Simulation summary

Calculations on the third intermediate in the aqueous cleavage of the Si-N bond of Si(NHSiH3)2(OH)-NHSiH3 (a cluster model of silicon nitride) by HF with HCl (3 further explicit waters, etchant at 1 mol/L, its parts already together, associative path; at this point: adduct) with ωB97M-V/SMD//B3LYP-D4 yield a Si-N Wiberg bond order (bond to the leaving group) of 0.54, an intrinsic atomic orbital charge on the central Si of 1.81 e, an intrinsic atomic orbital charge on the leaving N of -0.97 e and a Si-F Wiberg bond order (new bond) of 0.48.
With ωB97M-V/SMD//B3LYP-D4, we obtain for the first transition state in the aqueous cleavage of the Si-N bond of Si(CH2SiH3)(OH)2-NHSiH3 (a cluster model of SiCN) by OH⁻ with N(CH3)4⁺ (3 further explicit waters, etchant at 1 mol/L, its parts already together, associative path; at this point: Si-O forms) a Si-N Wiberg bond order (bond to the leaving group) of 0.77, an intrinsic atomic orbital charge on the central Si of 1.74 e, an intrinsic atomic orbital charge on the leaving N of -1.18 e and a Si-O Wiberg bond order (forming bond) of 0.18.